Within DFT (r2SCAN), MgHg2Te3 (010) [Cc] (20.6 Å film) is found to have an ionization potential of 5.31 eV.
NaInSi2O6 (001) [C2/c] (7.7 Å film) was studied in vdW-DF2, where its ionization potential equals 5.81 eV.